| crystal | symmetry | system | functional | density of electronic states g(E) within roughly 0.4 eV on either side of the Fermi level [states/eV per atom] |
|---|---|---|---|---|
| BiPd | Cmc21 | +0.8% biaxial strain in the (100) plane | WC | 0.444 |